r²SCAN+D3(BJ) run on CaClO (space group C2/m, No. 12), isolated sheet, 3-layer finished: directionally averaged hole effective mass (harmonic mean) = 1.752 mₑ
SCAN+rVV10 run on CdMgTe₂ (space group I4̄2d, No. 122) finished: directionally averaged hole effective mass (harmonic mean) = 0.327 mₑ
rVV10 run on CaCl₂SSr (space group P2/m, No. 10) finished: directionally averaged hole effective mass (harmonic mean) = 1.074 mₑ, G_Hill = 13.40 GPa, Hill-averaged Young's modulus = 34.25 GPa, max. Γ phonon freq. (computed cell) = 257.0 cm⁻¹, ΔH_mix relative to Ca₂SCl₂ (R3̄m) and Sr₂SCl₂ (R3̄m) = 7.907 meV per atom, Hill-averaged Poisson ratio = 0.278
TM run on Cd₃CsLiO₄ (space group Cm, No. 8) finished: directionally averaged hole effective mass (harmonic mean) = 0.861 mₑ
DFT (PBEsol) run on CuSc₅Se₈ (space group F4̄3m, No. 216) finished: directionally averaged hole effective mass (harmonic mean) = 0.669 mₑ
AM05 run on CaYPS (space group R3m) finished: directionally averaged hole effective mass (harmonic mean) = 0.427 mₑ
r²SCAN+D3(BJ) run on uranyl difluoride (space group R3̄m, No. 166) finished: directionally averaged hole effective mass (harmonic mean) = 4.095 mₑ
hybrid DFT (HSE06) run on BrClO₈Sb₄Y₂ (space group I4/mmm, No. 139) finished: directionally averaged hole effective mass (harmonic mean) = 0.709 mₑ
rVV10 run on β-cuprous iodide (space group P3̄m1, No. 164), isolated sheet, 1 monolayer finished: directionally averaged hole effective mass (harmonic mean) = 0.542 mₑ
DFT (PBEsol) run on Hg₂InRbTe₄ (space group I222, No. 23) finished: directionally averaged hole effective mass (harmonic mean) = 0.875 mₑ, G_Hill = 7.65 GPa, Hill-averaged Young's modulus = 19.58 GPa, Hill-averaged Poisson ratio = 0.280, longitudinal sound velocity v_l (polycrystalline) = 2.006 km/s
DFT-LDA run on HgS₂SeZn₂ (space group P3m1, No. 156) finished: directionally averaged hole effective mass (harmonic mean) = 0.141 mₑ
DFT (r2SCAN) run on Br₄Cl₂H₂KRb₇ (space group Cm, No. 8) (remark: doubtful) finished: directionally averaged hole effective mass (harmonic mean) = 5.024 mₑ